SrCd2As2(10-11) slab [P-3m1, no. 164], Cd termination above As, from the bulk band edges by r²SCAN+rVV10 → electron affinity (EA) 3.24 eV
Y4Zr3O12(1 0 -2) slab [P1, no. 1], 2 O termination above 4 O, from the bulk band edges by DFT (r2SCAN) → electron affinity (EA) 1.76 eV
breyite (CaSiO3) [P-1, no. 2], (0 1 1) surface plane, O termination above CaO2, from the bulk band edges by hybrid DFT (HSE06) → electron affinity (EA) 1.37 eV
Cd2P2O7(0 0 1) slab [P-1, no. 2], 2 O termination above CdO, from the bulk band edges by hybrid DFT (HSE06) → electron affinity (EA) 4.15 eV